We ran PET-MAD-S 1.6 (machine-learned potential) on hexagonal osmium [P63/mmc] (remark: without LO-TO splitting) and found that its highest Γ-point phonon frequency is 192 cm^-1.
When tetragonal Ti2CoAl [P4/mmm] is calculated with DFT (LDA), the total magnetic moment per atom is 0.00 Bohr magnetons per atom.